Relaxed structures from a DFT study of Ni at the coincidence interface of Ir(111) with Ta-terminated WC-type TaN(0001)

They can include metastable forms and reference structures, such as a clean host or a free molecule. Learned potentials proposed many of the starting structures, and made any amorphous part.

A slab (Ir96N39NiTa52, net moment 3.8 μB), relaxed in r2SCAN with the first 42 atoms held:
188
Lattice="10.8748 0 0 -5.4374 9.4178 0 0 0 34.94" pbc="T T F"
N 0.794 2.904 13.614
N 3.691 3.576 13.62
N -1.304 5.081 13.62
N 1.628 5.771 13.597
N 4.528 6.481 13.614
N -0.437 7.926 13.614
N 2.497 8.654 13.62
N 2.89 0.687 13.651
N 5.841 1.395 13.658
N 8.748 2.189 13.658
N 6.608 4.309 13.658
N -3.405 7.219 13.651
N 5.399 9.405 13.651
Ta 4.644 0.145 15.103
Ta 7.623 0.894 15.105
Ta -0.446 1.777 15.103
Ta 2.394 2.377 15.102
Ta 5.282 3.017 15.105
Ta 8.292 3.983 15.105
Ta 0.354 4.648 15.075
Ta 3.237 5.228 15.075
Ta 6.123 5.971 15.103
Ta -1.693 6.804 15.102
Ta 1.293 7.435 15.075
Ta 4.184 8.131 15.102
Ta -3.809 8.91 15.086
Ir 1.628 5.771 17.238
Ir 1.616 1.017 17.322
Ir 0.355 3.316 17.318
Ir 3.124 3.526 17.295
Ir -1.064 5.597 17.295
Ir 4.391 5.895 17.318
Ir 0.139 8.101 17.318
Ir 5.751 8.137 17.322
Ir -2.483 8.158 17.322
Ir 2.824 8.189 17.295
Ir 9.727 0.962 17.374
Ir 4.289 1.16 17.374
Ir 7.18 5.771 17.374
Ir 6.96 1.103 17.509
Ir 8.442 3.304 17.509
Ir 5.795 3.487 17.509
Ni -0.048 6.254 4.823
Ta 4.551 0.233 6.493
Ta 7.483 0.949 6.513
Ta -0.458 1.667 6.51
Ta 2.472 2.385 6.511
Ta 5.393 3.113 6.51
Ta 8.307 3.825 6.494
Ta 0.394 4.488 6.485
Ta 3.32 5.283 6.488
Ta 6.223 6.008 6.513
Ta -1.793 6.755 6.49
Ta 1.263 7.516 6.486
Ta 4.134 8.19 6.509
Ta -3.81 8.904 6.511
N -1.308 5.039 7.948
N 1.637 5.768 7.943
N -0.467 7.953 7.948
N 2.884 0.699 7.97
N 5.811 1.427 7.97
N 8.737 2.149 7.971
N 0.798 2.849 7.979
N 3.724 3.594 7.966
N 6.643 4.318 7.971
N 4.558 6.494 7.966
N -3.416 7.225 7.982
N 2.483 8.687 7.979
N 5.394 9.394 7.975
Ta 0.372 4.564 9.344
Ta 3.299 5.286 9.348
Ta 1.211 7.462 9.344
Ta 4.558 0.213 9.357
Ta 7.486 0.945 9.366
Ta -0.462 1.666 9.365
Ta 2.467 2.386 9.362
Ta 5.393 3.112 9.365
Ta 8.32 3.841 9.358
Ta 6.225 6.011 9.366
Ta -1.72 6.736 9.351
Ta 4.14 8.188 9.362
Ta -3.81 8.91 9.367
N 2.887 0.695 10.8
N 5.815 1.421 10.801
N 8.738 2.155 10.8
N 0.792 2.873 10.791
N 3.721 3.591 10.791
N 6.643 4.318 10.801
N -1.306 5.049 10.783
N 1.627 5.771 10.771
N 4.554 6.494 10.79
N -3.395 7.218 10.801
N -0.463 7.942 10.783
N 2.469 8.673 10.791
N 5.394 9.397 10.8
Ta 4.566 0.209 12.231
Ta 7.494 0.944 12.238
Ta -0.461 1.678 12.233
Ta 2.466 2.384 12.228
Ta 5.391 3.104 12.238
Ta 8.313 3.846 12.235
Ta 0.37 4.57 12.21
Ta 3.297 5.282 12.212
Ta 6.218 6.007 12.233
Ta -1.723 6.738 12.224
Ta 1.217 7.46 12.21
Ta 4.142 8.189 12.228
Ta -3.809 8.909 12.236
Ir 0.255 0.256 19.609
Ir 2.976 0.298 19.609
Ir 8.368 0.261 19.647
Ir 1.655 2.65 19.62
Ir 4.361 2.688 19.647
Ir -2.41 4.944 19.648
Ir 0.294 4.964 19.613
Ir 2.991 5.019 19.614
Ir -3.786 7.339 19.609
Ir -1.089 7.306 19.619
Ir 1.596 7.328 19.614
Ir 4.315 7.355 19.619
Ir 5.649 0.263 19.651
Ir -1.05 2.59 19.651
Ir 7.065 2.631 19.712
Ir 5.72 5.042 19.651
Ir 0.287 1.832 21.84
Ir 2.993 1.849 21.842
Ir -1.071 4.181 21.846
Ir 1.643 4.198 21.836
Ir 4.353 4.227 21.846
Ir -2.449 6.548 21.842
Ir 0.259 6.542 21.836
Ir 2.981 6.569 21.836
Ir 5.708 6.577 21.839
Ir -3.81 8.909 21.831
Ir -1.112 8.9 21.84
Ir 1.601 8.901 21.846
Ir 4.34 8.911 21.843
Ir 5.694 1.847 21.861
Ir 8.43 1.834 21.861
Ir 7.073 4.21 21.861
Ir 1.629 1.059 24.075
Ir 4.342 1.055 24.072
Ir 7.063 1.057 24.069
Ir 9.79 1.06 24.072
Ir 0.273 3.414 24.067
Ir 2.988 3.415 24.066
Ir 5.703 3.418 24.069
Ir 8.428 3.415 24.068
Ir -1.092 5.768 24.066
Ir 1.626 5.769 24.057
Ir 4.343 5.774 24.068
Ir 7.061 5.775 24.071
Ir -2.453 8.123 24.075
Ir 0.264 8.12 24.067
Ir 2.985 8.126 24.066
Ir 5.705 8.126 24.075
Ir 0.27 0.276 26.282
Ir 2.986 0.273 26.281
Ir 5.704 0.273 26.278
Ir 8.424 0.276 26.277
Ir -1.089 2.63 26.278
Ir 1.63 2.63 26.279
Ir 4.345 2.629 26.276
Ir 7.064 2.63 26.276
Ir -2.452 4.985 26.276
Ir 0.269 4.983 26.276
Ir 2.986 4.986 26.276
Ir 5.703 4.986 26.278
Ir -3.812 7.34 26.282
Ir -1.093 7.336 26.279
Ir 1.625 7.338 26.276
Ir 4.343 7.341 26.279
Ir 5.705 1.844 28.448
Ir 8.425 1.845 28.448
Ir -1.091 4.198 28.448
Ir 1.63 4.199 28.448
Ir 4.348 4.2 28.448
Ir 7.065 4.2 28.448
Ir 0.267 6.552 28.448
Ir 2.986 6.556 28.448
Ir 1.626 8.909 28.448
Ir 0.269 1.846 28.451
Ir 2.989 1.843 28.452
Ir -2.453 6.553 28.451
Ir 5.704 6.554 28.451
Ir -3.81 8.908 28.453
Ir -1.091 8.906 28.451
Ir 4.346 8.911 28.452

A slab (Ir95N39NiTa52, net moment 5.4 μB), relaxed in r2SCAN with the first 42 atoms held:
187
Lattice="10.8748 0 0 -5.4374 9.4178 0 0 0 34.94" pbc="T T F"
N 0.794 2.904 13.614
N 3.691 3.576 13.62
N -1.304 5.081 13.62
N 1.628 5.771 13.597
N 4.528 6.481 13.614
N -0.437 7.926 13.614
N 2.497 8.654 13.62
N 2.89 0.687 13.651
N 5.841 1.395 13.658
N 8.748 2.189 13.658
N 6.608 4.309 13.658
N -3.405 7.219 13.651
N 5.399 9.405 13.651
Ta 4.644 0.145 15.103
Ta 7.623 0.894 15.105
Ta -0.446 1.777 15.103
Ta 2.394 2.377 15.102
Ta 5.282 3.017 15.105
Ta 8.292 3.983 15.105
Ta 0.354 4.648 15.075
Ta 3.237 5.228 15.075
Ta 6.123 5.971 15.103
Ta -1.693 6.804 15.102
Ta 1.293 7.435 15.075
Ta 4.184 8.131 15.102
Ta -3.809 8.91 15.086
Ir 1.628 5.771 17.238
Ir 1.616 1.017 17.322
Ir 0.355 3.316 17.318
Ir 3.124 3.526 17.295
Ir -1.064 5.597 17.295
Ir 4.391 5.895 17.318
Ir 0.139 8.101 17.318
Ir 5.751 8.137 17.322
Ir -2.483 8.158 17.322
Ir 2.824 8.189 17.295
Ir 9.727 0.962 17.374
Ir 4.289 1.16 17.374
Ir 7.18 5.771 17.374
Ir 6.96 1.103 17.509
Ir 8.442 3.304 17.509
Ir 5.795 3.487 17.509
Ta 4.556 0.216 6.506
Ta 7.484 0.942 6.506
Ta -0.464 1.665 6.505
Ta 2.465 2.388 6.504
Ta 5.393 3.113 6.506
Ta 8.319 3.838 6.506
Ta 0.372 4.562 6.5
Ta 3.302 5.287 6.5
Ta 6.229 6.012 6.505
Ta -1.72 6.736 6.504
Ta 1.209 7.462 6.5
Ta 4.138 8.186 6.504
Ta -3.809 8.909 6.507
N 2.883 0.697 7.97
N 5.812 1.423 7.971
N 8.739 2.149 7.971
N 0.792 2.872 7.966
N 3.72 3.595 7.966
N 6.646 4.321 7.971
N -1.302 5.046 7.966
N 1.628 5.77 7.961
N 4.557 6.495 7.966
N -3.393 7.22 7.97
N -0.464 7.944 7.966
N 2.466 8.67 7.966
N 5.394 9.394 7.97
Ta 4.557 0.215 9.36
Ta 7.486 0.942 9.361
Ta -0.463 1.667 9.36
Ta 2.465 2.388 9.357
Ta 5.393 3.112 9.361
Ta 8.318 3.84 9.361
Ta 0.372 4.564 9.351
Ta 3.301 5.286 9.351
Ta 6.227 6.012 9.36
Ta -1.72 6.737 9.357
Ta 1.211 7.462 9.351
Ta 4.139 8.187 9.357
Ta -3.809 8.91 9.362
N 2.886 0.696 10.799
N 5.815 1.421 10.8
N 8.738 2.153 10.799
N 0.792 2.873 10.789
N 3.721 3.59 10.789
N 6.643 4.319 10.8
N -1.307 5.048 10.789
N 1.628 5.77 10.778
N 4.556 6.495 10.789
N -3.395 7.218 10.799
N -0.463 7.943 10.789
N 2.47 8.673 10.789
N 5.394 9.397 10.799
Ta 4.566 0.209 12.232
Ta 7.494 0.944 12.236
Ta -0.461 1.677 12.231
Ta 2.466 2.384 12.226
Ta 5.391 3.104 12.236
Ta 8.312 3.846 12.236
Ta 0.37 4.569 12.212
Ta 3.297 5.282 12.212
Ta 6.218 6.008 12.232
Ta -1.723 6.738 12.226
Ta 1.217 7.461 12.212
Ta 4.142 8.189 12.226
Ta -3.809 8.91 12.234
Ir 0.256 0.256 19.611
Ir 2.977 0.298 19.607
Ir 5.65 0.261 19.649
Ir 8.369 0.26 19.645
Ir -1.048 2.589 19.649
Ir 1.656 2.651 19.617
Ir -2.408 4.944 19.646
Ir 0.295 4.963 19.612
Ir 2.991 5.02 19.613
Ir -3.784 7.34 19.607
Ir -1.088 7.306 19.618
Ir 1.597 7.328 19.613
Ir 4.316 7.356 19.616
Ir 7.072 2.626 19.716
Ir 4.358 2.684 19.652
Ir 5.72 5.047 19.656
Ir 0.288 1.83 21.842
Ir 2.991 1.848 21.846
Ir -1.069 4.181 21.844
Ir 1.644 4.198 21.834
Ir 4.355 4.228 21.84
Ir -2.448 6.549 21.84
Ir 0.261 6.543 21.834
Ir 2.983 6.57 21.834
Ir 5.71 6.581 21.843
Ir -3.811 8.91 21.833
Ir -1.112 8.899 21.838
Ir 1.603 8.902 21.844
Ir 4.345 8.913 21.844
Ir 5.695 1.848 21.856
Ir 8.434 1.833 21.865
Ir 7.072 4.21 21.855
Ir 1.629 1.059 24.086
Ir 4.344 1.055 24.067
Ir 7.065 1.057 24.064
Ir 9.795 1.059 24.084
Ir 0.275 3.404 24.068
Ir 2.989 3.416 24.061
Ir 5.704 3.419 24.064
Ir 8.43 3.416 24.064
Ir -1.09 5.769 24.062
Ir 1.628 5.77 24.052
Ir 4.344 5.776 24.063
Ir 7.063 5.776 24.067
Ir -2.461 8.129 24.077
Ir 0.266 8.12 24.063
Ir 2.996 8.132 24.067
Ir 5.706 8.132 24.087
Ni 0.273 0.275 26.254
Ir 2.986 0.276 26.276
Ir 5.707 0.273 26.271
Ir 8.427 0.278 26.272
Ir -1.087 2.629 26.273
Ir 1.634 2.63 26.274
Ir 4.35 2.631 26.264
Ir 7.064 2.633 26.263
Ir -2.448 4.986 26.27
Ir 0.272 4.984 26.275
Ir 2.987 4.988 26.269
Ir 5.705 4.984 26.266
Ir -3.813 7.341 26.277
Ir -1.092 7.337 26.277
Ir 1.628 7.339 26.274
Ir 4.347 7.342 26.274
Ir 0.272 1.821 28.397
Ir 2.986 1.841 28.435
Ir 5.708 1.846 28.441
Ir 8.432 1.842 28.431
Ir -1.09 4.195 28.442
Ir 1.633 4.197 28.441
Ir 4.35 4.2 28.439
Ir 7.067 4.2 28.44
Ir -2.455 6.554 28.445
Ir 0.268 6.553 28.443
Ir 2.991 6.557 28.442
Ir 5.705 6.561 28.434
Ir -3.831 8.922 28.403
Ir -1.091 8.91 28.444
Ir 1.63 8.913 28.442
Ir 4.369 8.924 28.4

A slab (Ir95N39NiTa52, net moment 3.7 μB), relaxed in r2SCAN with the first 42 atoms held:
187
Lattice="10.8748 0 0 -5.4374 9.4178 0 0 0 34.94" pbc="T T F"
N 0.794 2.904 13.614
N 3.691 3.576 13.62
N -1.304 5.081 13.62
N 1.628 5.771 13.597
N 4.528 6.481 13.614
N -0.437 7.926 13.614
N 2.497 8.654 13.62
N 2.89 0.687 13.651
N 5.841 1.395 13.658
N 8.748 2.189 13.658
N 6.608 4.309 13.658
N -3.405 7.219 13.651
N 5.399 9.405 13.651
Ta 4.644 0.145 15.103
Ta 7.623 0.894 15.105
Ta -0.446 1.777 15.103
Ta 2.394 2.377 15.102
Ta 5.282 3.017 15.105
Ta 8.292 3.983 15.105
Ta 0.354 4.648 15.075
Ta 3.237 5.228 15.075
Ta 6.123 5.971 15.103
Ta -1.693 6.804 15.102
Ta 1.293 7.435 15.075
Ta 4.184 8.131 15.102
Ta -3.809 8.91 15.086
Ir 1.628 5.771 17.238
Ir 1.616 1.017 17.322
Ir 0.355 3.316 17.318
Ir 3.124 3.526 17.295
Ir -1.064 5.597 17.295
Ir 4.391 5.895 17.318
Ir 0.139 8.101 17.318
Ir 5.751 8.137 17.322
Ir -2.483 8.158 17.322
Ir 2.824 8.189 17.295
Ir 9.727 0.962 17.374
Ir 4.289 1.16 17.374
Ir 7.18 5.771 17.374
Ir 6.96 1.103 17.509
Ir 8.442 3.304 17.509
Ir 5.795 3.487 17.509
Ni 5.81 1.424 4.756
Ta 4.54 0.2 6.492
Ta 7.506 0.935 6.492
Ta -0.459 1.669 6.508
Ta 2.462 2.389 6.498
Ta 5.387 3.135 6.492
Ta 8.322 3.841 6.501
Ta 0.372 4.562 6.5
Ta 3.297 5.289 6.502
Ta 6.231 6.013 6.508
Ta -1.719 6.73 6.506
Ta 1.21 7.458 6.495
Ta 4.14 8.184 6.506
Ta -3.812 8.91 6.509
N 2.871 0.697 7.972
N 5.811 1.423 7.957
N 8.751 2.154 7.972
N 0.796 2.872 7.962
N 3.709 3.602 7.968
N 6.652 4.332 7.973
N -1.305 5.042 7.962
N 1.625 5.775 7.957
N 4.556 6.497 7.968
N -3.394 7.219 7.971
N -0.466 7.931 7.967
N 2.473 8.66 7.968
N 5.395 9.393 7.971
Ta 4.557 0.215 9.358
Ta 7.485 0.942 9.359
Ta -0.462 1.667 9.361
Ta 2.466 2.388 9.356
Ta 5.393 3.112 9.359
Ta 8.318 3.839 9.36
Ta 0.372 4.564 9.35
Ta 3.301 5.287 9.352
Ta 6.227 6.011 9.363
Ta -1.72 6.736 9.358
Ta 1.21 7.462 9.35
Ta 4.139 8.187 9.359
Ta -3.809 8.91 9.364
N 2.886 0.697 10.799
N 5.815 1.421 10.795
N 8.738 2.153 10.8
N 0.793 2.873 10.789
N 3.721 3.59 10.79
N 6.643 4.318 10.8
N -1.307 5.047 10.789
N 1.627 5.771 10.777
N 4.555 6.495 10.791
N -3.395 7.218 10.8
N -0.464 7.943 10.789
N 2.47 8.673 10.79
N 5.394 9.397 10.8
Ta 4.565 0.209 12.23
Ta 7.494 0.944 12.235
Ta -0.461 1.677 12.232
Ta 2.466 2.384 12.226
Ta 5.39 3.104 12.235
Ta 8.312 3.845 12.236
Ta 0.37 4.569 12.212
Ta 3.297 5.282 12.213
Ta 6.218 6.007 12.232
Ta -1.723 6.738 12.227
Ta 1.217 7.461 12.212
Ta 4.142 8.189 12.227
Ta -3.809 8.91 12.235
Ir 0.255 0.256 19.61
Ir 2.978 0.298 19.61
Ir 8.368 0.262 19.646
Ir -1.048 2.59 19.647
Ir 1.657 2.651 19.616
Ir 4.361 2.689 19.643
Ir -2.41 4.944 19.649
Ir 0.296 4.963 19.61
Ir 2.992 5.02 19.611
Ir -3.786 7.34 19.623
Ir -1.088 7.307 19.62
Ir 1.596 7.327 19.61
Ir 4.316 7.357 19.62
Ir 5.651 0.263 19.65
Ir 7.065 2.631 19.711
Ir 5.722 5.042 19.652
Ir 0.289 1.835 21.835
Ir 2.994 1.853 21.838
Ir -1.066 4.18 21.842
Ir 1.644 4.199 21.839
Ir 4.351 4.227 21.842
Ir 0.263 6.54 21.832
Ir 2.98 6.568 21.831
Ir 5.705 6.575 21.849
Ir -3.809 8.916 21.841
Ir -1.112 8.899 21.838
Ir 1.601 8.902 21.843
Ir 4.341 8.912 21.84
Ir 5.695 1.848 21.858
Ir 8.431 1.835 21.858
Ir 7.074 4.211 21.858
Ir -2.443 6.546 21.853
Ir 1.631 1.059 24.068
Ir 4.342 1.058 24.069
Ir 7.065 1.057 24.066
Ir 9.794 1.065 24.068
Ir 0.28 3.418 24.069
Ir 2.984 3.419 24.067
Ir 5.7 3.419 24.066
Ir 8.434 3.416 24.065
Ir -1.091 5.769 24.06
Ir 1.629 5.764 24.058
Ir 4.346 5.776 24.061
Ir 7.063 5.769 24.077
Ir -2.446 8.127 24.082
Ir 0.269 8.117 24.064
Ir 2.985 8.123 24.062
Ir 5.701 8.13 24.082
Ir 0.277 0.281 26.268
Ir 2.981 0.278 26.266
Ir 5.708 0.276 26.269
Ir 8.425 0.276 26.266
Ir -1.064 2.645 26.282
Ir 4.325 2.643 26.28
Ir 7.067 2.629 26.267
Ir 1.631 2.665 26.328
Ir -2.444 4.99 26.261
Ir 0.301 4.967 26.328
Ir 2.959 4.97 26.325
Ir 5.699 4.991 26.263
Ir -3.81 7.34 26.273
Ir -1.091 7.329 26.264
Ir 1.628 7.311 26.279
Ir 4.346 7.335 26.265
Ir 0.246 1.807 28.424
Ir 3.017 1.801 28.425
Ir 5.704 1.846 28.445
Ir 8.432 1.85 28.444
Ir -1.14 4.198 28.421
Ir 4.398 4.198 28.421
Ir 7.066 4.201 28.443
Ir 5.696 6.55 28.441
Ir -2.443 6.55 28.44
Ir 0.244 6.598 28.421
Ir 3.011 6.6 28.421
Ir -3.809 8.92 28.443
Ir -1.09 8.909 28.444
Ir 1.627 8.904 28.444
Ir 4.347 8.913 28.446

A slab (Ir95N39NiTa52, net moment 5.5 μB), relaxed in r2SCAN with the first 42 atoms held:
187
Lattice="10.8748 0 0 -5.4374 9.4178 0 0 0 34.94" pbc="T T F"
N 0.794 2.904 13.614
N 3.691 3.576 13.62
N -1.304 5.081 13.62
N 1.628 5.771 13.597
N 4.528 6.481 13.614
N -0.437 7.926 13.614
N 2.497 8.654 13.62
N 2.89 0.687 13.651
N 5.841 1.395 13.658
N 8.748 2.189 13.658
N 6.608 4.309 13.658
N -3.405 7.219 13.651
N 5.399 9.405 13.651
Ta 4.644 0.145 15.103
Ta 7.623 0.894 15.105
Ta -0.446 1.777 15.103
Ta 2.394 2.377 15.102
Ta 5.282 3.017 15.105
Ta 8.292 3.983 15.105
Ta 0.354 4.648 15.075
Ta 3.237 5.228 15.075
Ta 6.123 5.971 15.103
Ta -1.693 6.804 15.102
Ta 1.293 7.435 15.075
Ta 4.184 8.131 15.102
Ta -3.809 8.91 15.086
Ir 1.628 5.771 17.238
Ir 1.616 1.017 17.322
Ir 0.355 3.316 17.318
Ir 3.124 3.526 17.295
Ir -1.064 5.597 17.295
Ir 4.391 5.895 17.318
Ir 0.139 8.101 17.318
Ir 5.751 8.137 17.322
Ir -2.483 8.158 17.322
Ir 2.824 8.189 17.295
Ir 9.727 0.962 17.374
Ir 4.289 1.16 17.374
Ir 7.18 5.771 17.374
Ir 6.96 1.103 17.509
Ir 8.442 3.304 17.509
Ir 5.795 3.487 17.509
Ta 4.556 0.216 6.506
Ta 7.484 0.942 6.506
Ta -0.464 1.665 6.506
Ta 2.465 2.388 6.504
Ta 5.393 3.113 6.506
Ta 8.319 3.838 6.506
Ta 0.372 4.562 6.5
Ta 3.302 5.287 6.5
Ta 6.229 6.011 6.506
Ta -1.72 6.736 6.504
Ta 1.209 7.462 6.5
Ta 4.138 8.186 6.504
Ta -3.809 8.909 6.507
N 2.883 0.697 7.97
N 5.811 1.423 7.971
N 8.739 2.149 7.971
N 0.792 2.872 7.966
N 3.72 3.595 7.966
N 6.646 4.321 7.971
N -1.302 5.046 7.966
N 1.628 5.77 7.961
N 4.557 6.495 7.966
N -3.393 7.22 7.97
N -0.464 7.944 7.966
N 2.466 8.67 7.966
N 5.394 9.394 7.97
Ta 4.557 0.215 9.36
Ta 7.486 0.942 9.361
Ta -0.463 1.667 9.36
Ta 2.465 2.388 9.357
Ta 5.393 3.112 9.361
Ta 8.318 3.84 9.361
Ta 0.372 4.564 9.351
Ta 3.301 5.286 9.351
Ta 6.227 6.011 9.36
Ta -1.72 6.737 9.357
Ta 1.211 7.462 9.351
Ta 4.139 8.187 9.357
Ta -3.809 8.91 9.362
N 2.886 0.696 10.799
N 5.815 1.421 10.8
N 8.738 2.153 10.799
N 0.792 2.873 10.789
N 3.721 3.59 10.789
N 6.643 4.319 10.8
N -1.307 5.048 10.789
N 1.628 5.77 10.778
N 4.555 6.495 10.789
N -3.395 7.218 10.799
N -0.463 7.943 10.789
N 2.47 8.673 10.789
N 5.394 9.397 10.799
Ta 4.565 0.209 12.232
Ta 7.494 0.944 12.236
Ta -0.461 1.677 12.232
Ta 2.466 2.384 12.226
Ta 5.391 3.104 12.236
Ta 8.312 3.846 12.236
Ta 0.37 4.569 12.212
Ta 3.297 5.282 12.212
Ta 6.218 6.008 12.232
Ta -1.723 6.738 12.226
Ta 1.217 7.461 12.212
Ta 4.142 8.189 12.226
Ta -3.809 8.91 12.234
Ir 0.256 0.255 19.609
Ir 2.977 0.297 19.609
Ir 8.369 0.262 19.647
Ir -1.049 2.59 19.649
Ir 1.657 2.651 19.618
Ir 4.362 2.689 19.645
Ir -2.41 4.945 19.648
Ir 0.295 4.964 19.612
Ir 2.992 5.02 19.613
Ir -3.785 7.34 19.615
Ir -1.089 7.307 19.62
Ir 1.597 7.328 19.612
Ir 4.317 7.356 19.619
Ir 5.65 0.263 19.651
Ir 7.066 2.631 19.712
Ir 5.723 5.043 19.651
Ir 0.289 1.834 21.836
Ir 2.995 1.851 21.839
Ir -1.068 4.181 21.843
Ir 1.645 4.199 21.838
Ir 4.354 4.227 21.843
Ir -2.445 6.548 21.85
Ir 0.262 6.542 21.833
Ir 2.982 6.569 21.833
Ir 5.708 6.577 21.847
Ir -3.809 8.912 21.839
Ir -1.111 8.9 21.838
Ir 1.602 8.902 21.844
Ir 4.341 8.912 21.841
Ir 5.695 1.848 21.859
Ir 8.432 1.835 21.859
Ir 7.075 4.211 21.859
Ir 1.632 1.057 24.07
Ir 4.344 1.056 24.07
Ir 7.065 1.057 24.067
Ir 9.793 1.063 24.069
Ir 0.276 3.416 24.068
Ir 2.988 3.417 24.066
Ir 5.704 3.419 24.067
Ir 8.432 3.416 24.067
Ir -1.092 5.77 24.062
Ir 1.629 5.769 24.057
Ir 4.348 5.777 24.063
Ir 7.063 5.772 24.076
Ir -2.448 8.126 24.081
Ir 0.268 8.12 24.066
Ir 2.987 8.125 24.064
Ir 5.704 8.129 24.081
Ir 0.276 0.28 26.278
Ir 2.985 0.278 26.277
Ir 5.707 0.275 26.274
Ir 8.428 0.276 26.272
Ir -1.077 2.636 26.28
Ir 1.633 2.646 26.287
Ir 4.339 2.636 26.278
Ir 7.068 2.632 26.272
Ir -2.445 4.989 26.272
Ir 0.284 4.978 26.284
Ir 2.976 4.98 26.283
Ir 5.702 4.989 26.274
Ir -3.809 7.34 26.285
Ir -1.09 7.332 26.275
Ir 1.629 7.328 26.277
Ir 4.346 7.337 26.275
Ir 0.267 1.846 28.439
Ir 2.998 1.841 28.44
Ir 5.705 1.846 28.446
Ir 8.432 1.849 28.446
Ir -1.093 4.197 28.436
Ir 4.356 4.197 28.436
Ir 7.068 4.201 28.445
Ir -2.445 6.552 28.449
Ir 0.27 6.56 28.436
Ir 2.988 6.563 28.436
Ir 5.699 6.551 28.449
Ir -1.089 8.909 28.446
Ir 1.629 8.906 28.445
Ir 4.348 8.913 28.448
Ni 1.633 4.2 28.454
Ir -3.808 8.917 28.452
